Task: estimate the HSE06 result for a dangling bond of Si3≡C• type near the SiO2 interface with both polar faces of 4H-SiC (model 4) (0.8 Å into the 4H-SiC from interface 2, the C face, (000-1), of 4H-SiC against SiO2, total charge 0, reaction: C• + H2 → C-H + H) (remark: one path at one site in one model; the products have a lower arrangement; this method missed its lab check).
Answer: relative energy of the final state (zero: separated neutral dangling bond and H2 gas molecule) 0.60 eV

Q: What does LC-ωPBE give for an N dangling bond bonded to three Al in the Al2O3/Al0.25Ga0.75N(0001) interfacial region (1.1 Å into the Al0.25Ga0.75N from interface 2, the N face, (000-1), of Al0.25Ga0.75N against Al2O3, total charge 0, reaction: N• + H2 → N-H + H) (remark: one path at one site in one model; the H2 is bound to the site; the released atom ends up bonded, not free; not checked against measurements)?
A: The relative energy of the final state (zero: separated neutral dangling bond and H2 gas molecule) is -0.17 eV and the reaction energy ΔE_r with non-interacting reactants and non-interacting products is -0.39 eV.

Q: What does HISS give for a two-Si-backed N dangling-bond trap near Si3N4 on polar-face GaN (1.8 Å into the amorphous Si3N4 from interface 2, the N face, (000-1), of GaN against Si3N4, total charge 0, reaction: among the atoms of N• + H2, a step that breaks N-H and N-H and forms N-H) (remark: one path at one site in one model; an end point may not be fully relaxed; the products have a lower arrangement; not checked against measurements)?
A: The relative energy of the final state (zero: separated neutral dangling bond and H2 gas molecule) is 0.02 eV.

Q: What does HISS give for a two-Si-backed N dangling-bond trap near Si3N4 on polar-face Al0.25Ga0.75N (5.5 Å into the amorphous Si3N4 from interface 1, the metal face, (0001), of Al0.25Ga0.75N against Si3N4, total charge 0, reaction: N• + H2 → N-H + H) (remark: one path at one site in one model; an end point may not be fully relaxed; the path dips below its end; not checked against measurements)?
A: The relative energy of the final state (zero: separated neutral dangling bond and H2 gas molecule) is 0.02 eV.

Q: What does r²SCAN give for a Ga dangling bond (backed by three N) near the interface of HfO2 on GaN(0001) (0.7 Å into the GaN from interface 1, the Ga face, (0001), of GaN against HfO2, total charge 0, reaction: Ga• + H2 → Ga-H + H) (remark: one path at one site in one model; the end was held apart, and is no minimum; the released atom ends up bonded, not free; not checked against measurements)?
A: The relative energy of the final state (zero: separated neutral dangling bond and H2 gas molecule) is 1.04 eV.

Task: estimate the LC-ωPBE result for a dangling bond of O3≡Si• type near the SiO2/Si0.75Ge0.25(110) interface (Si0.75Ge0.25 strained to Si) (4.3 Å into the amorphous SiO2 from interface 2, total charge 0, reaction: Si• + H2 → Si-H + H) (remark: one path at one site in one model; the products have a lower arrangement; the same calculation in HSE06 missed its lab check).
Answer: relative energy of the final state (zero: separated neutral dangling bond and H2 gas molecule) 0.48 eV

Task: estimate the r2SCAN+rVV10 result for a dangling bond on a Ga atom back-bonded to two Sb and one O, near the interface between Al2O3 and GaSb(001) terminated by Ga (0.2 Å into the GaSb from interface 1, the upper cation-terminated (001) face of GaSb against Al2O3, total charge 0, reaction: Ga• + H2 → Ga-H + H) (remark: one path at one site in one model; the released atom ends up bonded, not free; the products have a lower arrangement; not checked against measurements).
Answer: relative energy of the final state (zero: separated neutral dangling bond and H2 gas molecule) 0.58 eV

Task: estimate the LC-ωPBE result for an unsaturated As bond with As, Ga and In back-bonds, one each, near the interface of Al2O3 on As-terminated In0.5Ga0.5As(001) (1.4 Å into the In0.5Ga0.5As from interface 2, the lower As-terminated (001) face of In0.5Ga0.5As against Al2O3, total charge 0, reaction: As• + H2 → As-H + H) (remark: one path at one site in one model; the dangling bond's spin starts on another atom; the released atom ends up bonded, not free; the end is hardly a minimum; not checked against measurements).
Answer: relative energy of the final state (zero: separated neutral dangling bond and H2 gas molecule) 0.17 eV

Q: What does RPBE give for a Ga dangling bond (backed by three As) near the interface of HfO2 on GaAs(110) (1.0 Å into the GaAs from interface 1, the upper (110) face of GaAs against HfO2, total charge 0, reaction: Ga• + H2 → Ga-H + H) (remark: one path at one site in one model; the H2 is bound to the site; the released atom ends up bonded, not free; the products have a lower arrangement; not checked against measurements)?
A: The relative energy of the final state (zero: separated neutral dangling bond and H2 gas molecule) is 1.06 eV.

Task: estimate the LC-ωPBE result for an unsaturated bond on a Si atom bonded to three other Si atoms, close to the interface of SiO2 on Si(001), model 3 (0.8 Å into the Si from interface 2, total charge 0, reaction: Si• + H2 → Si-H + H) (remark: one path at one site in one model; the end is hardly a minimum; the same calculation in HSE06 missed its lab check).
Answer: relative energy of the final state (zero: separated neutral dangling bond and H2 gas molecule) 1.24 eV